First-principles data

Formula, Space group, Theory, Average bond length from Al to its 6 closest atoms [Å]
Pt2AlGe, Pmc21, PBEsol, 2.560